Computed values

cubic SiC in F$\bar{4}$3m, substitutional V on the Si site at the Si-core 30° Shockley partial, Burgers vector 1/6⟨112⟩, line along ⟨110⟩, glide plane (111), core structure: glide set, with its core atoms paired along the line, one defect per 12.3 Å of line by HSE06 on r2SCAN geometries (remark: the same calculation in r2SCAN missed its lab check in Si) => segregation energy to the dislocation with E$_F$ at VBM + 0.77 eV, sign chosen so that positive means attraction 0.40 eV, segregation energy to the dislocation with E$_F$ at VBM + 2.23 eV, sign chosen so that positive means attraction 0.79 eV
cubic Si in Fd$\bar{3}$m, W_i at the core of the undissociated 60° dislocation, Burgers vector 1/2⟨110⟩, line along ⟨110⟩, glide plane (111), core structure: glide set, with a 5/7 ring and its core atoms paired along the line, one defect per 15.4 Å of line by dielectric-dependent r2SCAN hybrid on r2SCAN geometries (remark: the same calculation in r2SCAN missed its lab check) => E$_b$ to the dislocation (q = 0, E$_b$ > 0 attractive) 0.58 eV